Computed values

Within PBEsol, orthorhombic In2Ag2Te3Se (space group Fmm2) is found to have a mean distance from Se to its 4 nearest neighbours of 2.624 Å.